| Formula | Space group | experimental value | Theory | Remark | Result |
|---|---|---|---|---|---|
| Ba2O3Sr | P-3m1 | - | the RPA on formation and cohesion (on r2SCAN's orbitals) | - | RPA-calculated E_form -2.86 eV/atom; E_coh (RPA) 4.94 eV/atom |
| rock-salt zirconium mononitride | - | formation enthalpy -365.5 kJ/mol (298 K) | the RPA on formation and cohesion (on r2SCAN's orbitals) | from hcp Zr | RPA-calculated E_form -1.846 eV/atom |
| MgNi2Sn | Fm-3m | - | the RPA on formation and cohesion (on r2SCAN's orbitals) | from white Sn | RPA-calculated E_form -0.31 eV/atom |
| Li2IrSn | F-43m | - | the RPA on formation and cohesion (on r2SCAN's orbitals) | from white Sn | RPA-calculated E_form -0.42 eV/atom |
| Bi4Ti5 | I4/m | - | the RPA on formation and cohesion (on r2SCAN's orbitals) | from hcp Ti | RPA-calculated E_form -0.19 eV/atom |
| KReO4 | I41/a | formation enthalpy -1104 kJ/mol, or -1.907 eV/atom (298.15 K) | the RPA on formation and cohesion (on r2SCAN's orbitals) | - | RPA-calculated E_form -1.96 eV/atom |
| alpha-zirconium monosilicide | - | formation enthalpy -37 kcal/mol (FeB type, 298 K) | the RPA on formation and cohesion (on r2SCAN's orbitals) | from hcp Zr | RPA-calculated E_form -0.93 eV/atom |
| Mg2NbN3 | C2/c | - | the RPA on formation and cohesion (on r2SCAN's orbitals) | - | RPA-calculated E_form -1.12 eV/atom; E_coh (RPA) 5.12 eV/atom |
| calcium hydrogen sulfide (Ca(SH)2) | P-3m1 | - | the RPA on formation and cohesion (on r2SCAN's orbitals) | - | RPA-calculated E_form -1.04 eV/atom; E_coh (RPA) 3.38 eV/atom |
| AsOSbSr4 | I4mm | - | the RPA on formation and cohesion (on r2SCAN's orbitals) | - | RPA-calculated E_form -1.82 eV/atom; E_coh (RPA) 3.84 eV/atom |
| B1 barium monoselenide | - | formation enthalpy -378.7 kJ/mol (single crystal, 298.15 K, re-evaluated early data, solution calorimetry), cohesive energy 800 kJ/mol (heats of formation) | the RPA on formation and cohesion (on r2SCAN's orbitals) | - | RPA-calculated E_form -2.38 eV/atom; E_coh (RPA) 4.46 eV/atom |
| monoammine lithium borohydride (Li(NH3)BH4) | P212121 | - | the RPA on formation and cohesion (on r2SCAN's orbitals) | - | RPA-calculated E_form -0.345 eV/atom; E_coh (RPA) 3.15 eV/atom |